| compound | space group | case | functional | remark | result |
|---|---|---|---|---|---|
| monoclinic HfO2 | - | Pd at the Hf position, μ_tot(q = +2) = 2 μB, μ_tot(q = +1) = 1 μB | DD-r²SCAN | such values missed their lab check | relaxation energy in charge state +2, from the equilibrium geometry of charge state +1 1.02 eV; Huang–Rhys S of the final charge state +2 after a vertical transition at the geometry of charge state +1 34; effective phonon energy ħΩ in charge state +2, along the +2/+1 configuration coordinate 24 meV; relaxation energy in charge state +1, from the equilibrium geometry of charge state +2 1.01 eV; Huang–Rhys S of the final charge state +1 after a vertical transition at the geometry of charge state +2 32; effective phonon energy ħΩ in charge state +1, along the +2/+1 configuration coordinate 25 meV |
| gas-phase dissociation nPrNH2 → NH2CH2CH2 + CH3 | - | parent molecule: propylamine | ωB97M-V//ωB97X-D3(BJ) | not checked against measurements | dissociation energy at 0 K 3.79 eV |
| reaction Al(CH3CH(CH2)CH3)* + H* → Al* + CH3CH(CH3)CH3* on Al-terminated γ-TiAl(110) | - | - | optB88-vdW//rev-vdW-DF2 | the same calculation in rev-vdW-DF2 missed its lab check | E_act vs. separately adsorbed reactants 2.24 eV |
| Pca2_1 ZrO2:(Ga,Sc) with 3.12% Ga and 3.12% Sc on the cation sublattice and 1.56% charge-compensating V_O on the O sublattice | - | fully relaxed, one Zr30GaScO63 SQS, lowest unconstrained polarization switching pathway found for 32 f.u. | HSE06 on r²SCAN+rVV10 geometries | not checked against measurements | switching barrier E_b 27.9 meV per formula unit |
| the reaction CHCCHCHCCHO* → CHCCHCHC* + HCO* on W(110) | - | - | RPBE//rev-vdW-DF2 | - | forward activation barrier from the adsorbed reactant 0.82 eV |
| an isolated pair of neutral Y and Te atoms | - | lowest electronic state found, head-on collision, by centre-of-mass energy | scalar-relativistic r²SCAN | not checked against measurements | distance of closest approach at 1 eV 2.045 Å; distance of closest approach at 3 eV 1.973 Å; distance of closest approach at 10 eV 1.809 Å; distance of closest approach at 30 eV 1.563 Å; distance of closest approach at 100 eV 1.241 Å; distance of closest approach at 300 eV 0.957 Å |
| the reaction CHNH2* → CNH2* + H* on Mo(111) | - | - | harmonic transition-state theory on optB88-vdW//rev-vdW-DF2 | the same calculation in rev-vdW-DF2 missed its lab check on barriers | decadic logarithm of the forward rate coefficient in s⁻¹ at 200 °C 10.3; decadic logarithm of the forward rate coefficient in s⁻¹ at 300 °C 10.8; decadic logarithm of the forward rate coefficient in s⁻¹ at 400 °C 11.1; log10 k_b (s⁻¹ per site, unit coverages) at 300 °C 4.9 |
| amorphous indium gallium zinc oxide with an atomic ratio of In:Ga:Zn = 5:1:3 | - | In atom (bonded to 6 O; 2.55 Å from the defect) at interstitial H (charge -1; as a hydroxyl; nearest metals Ga at 2.4 Å, Ga at 2.5 Å, In at 2.6 Å, Zn at 3.0 Å and In at 3.1 Å) | DFT (r2SCAN) | such values missed their lab check, which had only other elements; a learned potential made the glass; it may ionize in a larger cell; metals trap two of the electrons, and in HSE06 such forms are almost never as stable as charge +1; includes a lasting rearrangement of the glass | ¹¹⁵In C_Q -106 MHz; asymmetry η_Q of the quadrupole coupling tensor 0.71 |
| the reaction O2* → 2 O* on Si-terminated tetragonal MoSi2(112) precovered with 12.1 O per nm² | - | 1.24 nm² cell | harmonic transition-state theory on rev-vdW-DF2 | this method missed its lab check on clean surfaces' barriers; the surface itself rearranges; the layer rearranges into a higher form than its reference, and a lower one may exist; the layer has a lower arrangement that the search missed; may include a further rebuilding of the surface; the path may rise further; only an estimate, as no saddle converged | log10 k_b (s⁻¹ per site, unit coverages) at 300 °C -22.1 |
| a-Si3N4 with 4.3 NH2/nm² and 4.3 NH/nm² | - | reaction N-H* + RuCp2 → N-Ru(C5H5)* + CpH (RuCp2 = bis(cyclopentadienyl)ruthenium) at a full inhibitor layer of acetic acid (bound by AcOH + NH2* → C2H3O2* + NH3; 4.3 per nm²), less one molecule per cell,, in-plane cell area 1.16 nm² | HSE06-D3(BJ)//r²SCAN+rVV10 | not checked against measurements; its edge-sharing tetrahedra may be unusually reactive; one patch of a glass that a learned potential made; the slab has a lower form | transition-state energy relative to the separated reactants 2.78 eV; barrier height measured from the adsorbed state 3.64 eV; increase in TS energy caused by the inhibitor, relative to the uninhibited surface, each at its best site 0.93 eV; ΔE_rxn (separated reactants → adsorbed products) 2.02 eV; energy of the separated products relative to the separated reactants 2.46 eV |
| cubic CoSi | P213, no. 198 | - | PBEsol + defect scattering theory | not checked against measurements; only the initial slope, as a whole at.% may add far less | residual resistivity per at.% excess Si in the dilute limit, with Co vacancies as the compensating defect 246 micro-ohm cm |
| gas-phase proton-transfer reaction MoF6 + HI → MoF5I + HF | - | - | ωB97X-D3(BJ) | - | length of the reacting Mo–F bond in the first reactant 1.82 Å; BO_Mayer(Mo–F) of the reacting bond in reactant 1 0.97; first reactant's Hirshfeld charge on molybdenum 1.15 e; bond distance d(H–I) (reactant 2, reacting bond) 1.61 Å; H–I Mayer bond order in the second reactant (reacting bond) 0.99 |
| single Ir atom on freestanding monolayer 1H-TaS2 with an O_S substitutional defect in the upper face | - | in its adsorbed configuration, reached from the upper face | rev-vdW-DF2 | the same calculation in r2SCAN+rVV10 missed its lab check | z coordinate relative to the sheet's mid-plane 1.68 Å |
| anatase TiO2 co-doped with 1 La substituting for Ti and 1 interstitial Li per 8 formula units | - | stress-free P1 structure, lowest-energy arrangement identified, parent anatase axes, a ≤ b | DFT-LDA | the same calculation in PBEsol on the r2SCAN+rVV10 structure missed its lab check | clamped-ion permittivity ε_∞,a 6.06; ε^∞_bb 6.02; ε_∞ (E ∥ c) 5.59 |
| amorphous In-Ga-Zn oxide (In:Ga:Zn = 1:1:2) | - | H on metal at interstitial H (charge -1) | LAK on r²SCAN geometries | such values missed their lab check, which had only other elements; a learned potential made the glass; some sites include a lasting rearrangement of the glass; most sites probably have a lower form | size of the quadrupole coupling C_Q of ²H (mean over the 4 sites where it's bonded to 2 Zn) 0.048 MHz |
| amorphous In-Ga-Zn oxide (In:Ga:Zn = 5:1:6) | - | 30 In atoms, defect-free, quenched sample 1 | r²SCAN with semicore states | such values missed their lab check, which had only other elements; a learned potential made the glass | average absolute nuclear quadrupole coupling constant C_Q of ¹¹⁵In across all sites 224 MHz; mean absolute ¹¹⁵In C_Q of the 13 InO5 sites 253 MHz; mean absolute ¹¹⁵In C_Q of the 15 InO6 sites 189 MHz |